Calculated properties

Within r2SCAN, a hexagonal TlMo3Se3(11-20) slab (P6_3/m) (terminated by Se (out of MoSe) over Se, Mo (out of MoSe) and Se) is found to have a mean in-plane tensile surface stress of 0.1 N/m.